DFT results

1. C16H14O4 in Cc: r2SCAN+rVV10 per-atom electron population of the occupied C(2p) states 2.7, carbon 2p band centre (filled states only, valence band top at zero) -4.92 eV, per-atom electron population of the occupied H(1s) states 0.7, hydrogen 1s band centre (filled states only, valence band top at zero) -5.69 eV, per-atom electron population of the occupied O(2p) states 4.5, oxygen 2p band centre (filled states only, valence band top at zero) -3.82 eV
2. Ta5B6 in Cmmm: r2SCAN per-atom electron population of the occupied Ta(5d) states 3.9, mean energy of the filled tantalum 5d states measured from the Fermi level -3.91 eV, per-atom electron population of the occupied B(2p) states 2.5, mean energy of the filled boron 2p states measured from the Fermi level -5.57 eV
3. ZnPt3Mn in C2/c: r2SCAN per-atom electron population of the occupied Mn(3d) states 5.5, mean energy of the filled manganese 3d states measured from the Fermi level -3.12 eV, per-atom electron population of the occupied Pt(5d) states 9.1, mean energy of the filled platinum 5d states measured from the Fermi level -3.35 eV, per-atom electron population of the occupied Zn(3d) states 10, mean energy of the filled zinc 3d states measured from the Fermi level -7.36 eV
4. Bi2PtCa6 in P-62m: r2SCAN+rVV10 per-atom electron population of the occupied Pt(5d) states 9.5, mean energy of the filled platinum 5d states measured from the Fermi level -2.83 eV, per-atom electron population of the occupied Bi(6s) states 1.9, mean energy of the filled bismuth 6s states measured from the Fermi level -10.92 eV, per-atom electron population of the occupied Bi(6p) states 4.9, mean energy of the filled bismuth 6p states measured from the Fermi level -2.41 eV
5. AlCdGd3S7 in P63: r2SCAN per-atom electron population of the occupied S(3p) states 4.8, sulfur 3p band centre (filled states only, valence band top at zero) -1.98 eV
6. FeCuPb2Sr2O6 in Pnc2: r2SCAN+U per-atom electron population of the occupied Pb(6s) states 1.7, lead 6s band centre (filled states only, valence band top at zero) -6.99 eV, per-atom electron population of the occupied Pb(6p) states 1.3, lead 6p band centre (filled states only, valence band top at zero) -3.63 eV, per-atom electron population of the occupied Cu(3d) states 9.6, copper 3d band centre (filled states only, valence band top at zero) -2.01 eV
7. In7Ir4Ca3 in C2/m: r2SCAN per-atom electron population of the occupied Ir(5d) states 8.3, mean energy of the filled iridium 5d states measured from the Fermi level -2.15 eV, per-atom electron population of the occupied In(5s) states 1.2, mean energy of the filled indium 5s states measured from the Fermi level -5.92 eV, per-atom electron population of the occupied In(5p) states 2.2, mean energy of the filled indium 5p states measured from the Fermi level -3.22 eV
8. Bi2Pt3Sb in Cmcm: r2SCAN per-atom electron population of the occupied Pt(5d) states 9.1, mean energy of the filled platinum 5d states measured from the Fermi level -3.51 eV, per-atom electron population of the occupied Bi(6s) states 1.9, mean energy of the filled bismuth 6s states measured from the Fermi level -11.09 eV, per-atom electron population of the occupied Bi(6p) states 3.0, mean energy of the filled bismuth 6p states measured from the Fermi level -3.76 eV
9. AuY6Te3S2 in C2/m: r2SCAN+rVV10 per-atom electron population of the occupied Y(4d) states 2.2, mean energy of the filled yttrium 4d states measured from the Fermi level -3.15 eV, per-atom electron population of the occupied Au(5d) states 9.4, mean energy of the filled gold 5d states measured from the Fermi level -5.40 eV, per-atom electron population of the occupied Te(5s) states 1.6, mean energy of the filled tellurium 5s states measured from the Fermi level -12.59 eV
10. RbGaBP2O9H in P21/c: r2SCAN per-atom electron population of the occupied O(2p) states 5.0, oxygen 2p band centre (filled states only, valence band top at zero) -2.94 eV
11. Cu6SrGe2 in P4/mmm: r2SCAN per-atom electron population of the occupied Cu(3d) states 9.8, mean energy of the filled copper 3d states measured from the Fermi level -3.08 eV, per-atom electron population of the occupied Ge(4s) states 1.6, mean energy of the filled germanium 4s states measured from the Fermi level -8.82 eV, per-atom electron population of the occupied Ge(4p) states 3.5, mean energy of the filled germanium 4p states measured from the Fermi level -3.03 eV
12. AuRhMg2 in Fm-3m: r2SCAN per-atom electron population of the occupied Rh(4d) states 8.9, mean energy of the filled rhodium 4d states measured from the Fermi level -2.08 eV, per-atom electron population of the occupied Au(5d) states 9.8, mean energy of the filled gold 5d states measured from the Fermi level -5.43 eV